Calculations on the (110) surface of zircon-type ScAsO4 (space group I41/amd) (4.8 Å film) with hybrid DFT (HSE06) yield an electron affinity χ of 3.84 eV.
Calculations on C5 Hf3 Ti2 (space group No. 71) with DFT-PBEsol yield a density of states within about 0.2 eV of the Fermi energy of 0.146 states/eV per atom, an isotropic shear modulus μ (Hill approximation) of 184.2 GPa, a Hill Young's modulus EH of 445.6 GPa, a ν_VRH of 0.210, a longitudinal sound velocity vl (polycrystalline) of 7.037 km s⁻¹ and a transverse sound velocity vt of the polycrystalline aggregate of 4.265 km s⁻¹.
Calculations on a Cu-for-Ir substitution (Cu_Ir) in Hf2 Ir1 Mn1 (space group No. 225) (1 in 8) with DFT (r2SCAN) yield a density of states within about 0.4 eV of the Fermi energy of 0.306 states/eV per atom.
Calculations on a vanadium-for-Mo substitution (next to 8 W) in Mo4 Ta1 W3 (space group No. 47) (1 in 16) with hybrid DFT (HSE06) yield an energy of substitution of -0.29 eV.
With DFT-PBEsol, we obtain for a Te-for-Sb substitution (Te_Sb) in As4 Ga4 In1 Sb1 (space group No. 44) (1 in 5) a calculated E_gap (HOMO-LUMO) of 0.000 eV.
With DFT (r2SCAN), we obtain for the (100) surface of Ga4GeSb2Te (space group I-42m) (15.1 Å film) an ionization potential (IP) of 4.42 eV.
Calculations on the (101) surface of Ba2Ag (space group I4/mmm) (11.7 Å film) with r²SCAN+rVV10 (remark: doubtful: it includes the strain energy of another functional's geometry) yield a surface energy σ of 0.63 J/m².
Calculations on Fe1 Ni1 Pt2 (space group No. 12) with rev-vdW-DF2 yield a density of states within about 0.4 eV of the Fermi energy of 1.021 states/eV per atom, a spin polarization near EF of -51.56 % and a largest local magnetic moment (spin contribution) of 3.107 Bohr magnetons.
Calculations on HfTiCu (space group P4/mmm) with PET-MAD-S 1.6 (machine-learned potential) yield a lowest q = 0 optical phonon frequency ν_opt (minus sign if imaginary) of 74.76 cm-1.
Calculations on the (110) surface of MoNi2Al (space group P4/mmm) (7.6 Å film) with MS-B86bl yield a density of states within about 0.2 eV of the Fermi energy of 0.787 states/eV per atom.
Calculations on Mn1 Te2 (space group No. 164) with hybrid DFT (HSE06) yield a largest local magnetic moment (spin contribution) of 4.021 Bohr magnetons. In experiments on Mn1 Te2 (cubic, Pa-3), the ordered moment is 5 μB (for Mn, 4.2 K).
Calculations on neutral interstitial He (He_i) in α-UO3 (space group No. 164) (36-atom cell, O-rich) with DFT-PBEsol yield an E_form of 0.84 eV.